Calculated properties

amorphous SiO2 surface at a coverage of 4.1 OH per nm², Si atom (in a molecule with no bond to the surface; bonded to O and 3 C) of intact adsorbed SiMe3(OMe), adsorbate coverage of 0.69 per nm² / HSE06 ΔSCF on r2SCAN+rVV10 geometries (remark: not checked against measurements; one small patch, and a learned potential made the glass; the surface is metastable, as it has a lower form) / core-level Si 2p3/2 binding-energy shift (relative to Si bonded to O and 3 C in gaseous SiMe3(OMe)): -0.21 eV